DFT results

gaseous YCl3(NMe3), name: trichloro(trimethylamine)yttrium by ωB97X-D3(BJ) → Y-Cl distance (center to ligand) 2.467 Å, Y-N distance 2.379 Å, smallest Cl-Y-Cl angle 118 degrees, largest Cl-Y-Cl angle 119 degrees, Cl-Y-N angle 97 degrees
the gas-phase ligand exchange YCl3 + SiH2I2 → YCl2I + SiH2ClI by ωB97X-D3(BJ) → Y-Cl distance (reacting bond in the first reactant) 2.43 Å, Y-Cl Mayer bond order (reacting bond in the first reactant) 1.02, Hirshfeld charge on the Y in the first reactant 0.87 e, Si-I distance (reacting bond in the second reactant) 2.41 Å, Si-I Mayer bond order (reacting bond in the second reactant) 1.18, Hirshfeld charge on the Si in the second reactant 0.24 e
gaseous YCl2(NEt2), name: dichloro(diethylamido)yttrium by ωB97X-D3(BJ) → Y-Cl distance (center to ligand) 2.477 Å, Y-N distance 2.107 Å, Cl-Y-Cl angle 126 degrees, Cl-Y-N angle 117 degrees